[PBEsol+SOC] Sc2Ga (space group I4/mmm): density of states N(E) averaged over approximately EF ± 0.2 eV = 1.000 states/eV per atom, Fermi velocity averaged over the Fermi surface = 2.421 10⁵ m/s
[r2SCAN+SOC] TiGeSi (space group Cmmm): density of states N(E) averaged over approximately EF ± 0.2 eV = 0.799 states/eV per atom
[rVV10] V3S2 (space group I4/mmm), on the lattice of Ta3S2: density of states N(E) averaged over approximately EF ± 0.2 eV = 1.004 states/eV per atom
[MS-PBEl] B2 cobalt monoaluminide, +3% biaxial strain in the (111) plane: density of states N(E) averaged over approximately EF ± 0.2 eV = 0.457 states/eV per atom, Fermi velocity averaged over the Fermi surface = 2.671 10⁵ m/s, strain energy = 26.92 meV per atom, direction-averaged in-plane stress σip (positive for tension) = 12.09 GPa